r²SCAN predicts that LaAg6Sn6 (space group Immm, #71) has a 5s orbital population per Sn atom (occupied states) of 1.6, a DOS-weighted average of E − E_F over occupied Sn 5s states of -7.33 eV, a 5p orbital population per Sn atom (occupied states) of 2.8 and a DOS-weighted average of E − E_F over occupied Sn 5p states of -3.19 eV.
r²SCAN gives Ba2Pd2Al3 (space group C2/m) a 5p orbital population per Ba atom (occupied states) of 6.0, a DOS-weighted average of E − E_F over occupied Ba 5p states of -14.01 eV, a 4d orbital population per Pd atom (occupied states) of 9.4, a DOS-weighted average of E − E_F over occupied Pd 4d states of -3.44 eV, a 3p orbital population per Al atom (occupied states) of 2.5 and a DOS-weighted average of E − E_F over occupied Al 3p states of -2.50 eV.
r2SCAN+rVV10 gives La5Te5S (space group C2/m, #12) a 5d orbital population per La atom (occupied states) of 2.1, a 4f orbital population per La atom (occupied states) of 0.2, a DOS-weighted average of E − E_F over occupied La 4f states of -2.41 eV, a 5s orbital population per Te atom (occupied states) of 1.6, a DOS-weighted average of E − E_F over occupied Te 5s states of -11.62 eV and a 5p orbital population per Te atom (occupied states) of 4.4.
r²SCAN gives Ti8PdAg3 (space group P4/mmm, #123) a 3d orbital population per Ti atom (occupied states) of 2.9, a DOS-weighted average of E − E_F over occupied Ti 3d states of -1.37 eV, a 4d orbital population per Pd atom (occupied states) of 9.3, a DOS-weighted average of E − E_F over occupied Pd 4d states of -3.74 eV, a 4d orbital population per Ag atom (occupied states) of 9.8 and a DOS-weighted average of E − E_F over occupied Ag 4d states of -5.42 eV.
r²SCAN predicts that SrCaGaGeN (space group P21/m, #11) has a 4s orbital population per Ga atom (occupied states) of 1.0, a normalized first moment of the occupied Ga 4s projected density of states about the VBM of -7.34 eV, a 4p orbital population per Ga atom (occupied states) of 1.9, a normalized first moment of the occupied Ga 4p projected density of states about the VBM of -3.81 eV, a 4s orbital population per Ge atom (occupied states) of 1.4 and a normalized first moment of the occupied Ge 4s projected density of states about the VBM of -8.21 eV.
r²SCAN predicts that RbAg(NO3)2 (space group P21/c) has a 2p orbital population per O atom (occupied states) of 4.5 and a normalized first moment of the occupied O 2p projected density of states about the VBM of -3.79 eV.
r²SCAN gives La2Rh2Ga3 (space group C2/m, #12) a 5d orbital population per La atom (occupied states) of 2.1, a DOS-weighted average of E − E_F over occupied La 5d states of -2.53 eV, a 4f orbital population per La atom (occupied states) of 0.2, a DOS-weighted average of E − E_F over occupied La 4f states of -1.78 eV, a 4d orbital population per Rh atom (occupied states) of 8.3 and a DOS-weighted average of E − E_F over occupied Rh 4d states of -2.66 eV.
r²SCAN predicts that Sc2TaN3 (space group Pnma) has a 3d orbital population per Sc atom (occupied states) of 1.5, a DOS-weighted average of E − E_F over occupied Sc 3d states of -4.38 eV, a 5d orbital population per Ta atom (occupied states) of 3.1, a DOS-weighted average of E − E_F over occupied Ta 5d states of -4.61 eV, a 2p orbital population per N atom (occupied states) of 4.2 and a DOS-weighted average of E − E_F over occupied N 2p states of -5.18 eV.
r2SCAN+rVV10 predicts that La3BiPO (space group P21/m) has a 5d orbital population per La atom (occupied states) of 1.8, a DOS-weighted average of E − E_F over occupied La 5d states of -2.92 eV, a 4f orbital population per La atom (occupied states) of 0.2, a DOS-weighted average of E − E_F over occupied La 4f states of -2.80 eV, a 6s orbital population per Bi atom (occupied states) of 1.6 and a DOS-weighted average of E − E_F over occupied Bi 6s states of -10.65 eV.
r²SCAN predicts that Ca6InSi2 (space group Immm, #71) has a 5s orbital population per In atom (occupied states) of 1.6, a DOS-weighted average of E − E_F over occupied In 5s states of -4.92 eV, a 5p orbital population per In atom (occupied states) of 3.6, a DOS-weighted average of E − E_F over occupied In 5p states of -0.92 eV, a 3p orbital population per Si atom (occupied states) of 4.0 and a DOS-weighted average of E − E_F over occupied Si 3p states of -1.66 eV.
r²SCAN predicts that La8Co2N (space group C2/m, #12) has a 2p orbital population per N atom (occupied states) of 3.9 and a DOS-weighted average of E − E_F over occupied N 2p states of -3.25 eV.
r²SCAN predicts that CaBi2F8 (space group I4/mmm) has a 6s orbital population per Bi atom (occupied states) of 1.9, a normalized first moment of the occupied Bi 6s projected density of states about the VBM of -7.05 eV, a 6p orbital population per Bi atom (occupied states) of 0.9, a normalized first moment of the occupied Bi 6p projected density of states about the VBM of -3.89 eV, a 2p orbital population per F atom (occupied states) of 5.7 and a normalized first moment of the occupied F 2p projected density of states about the VBM of -2.47 eV.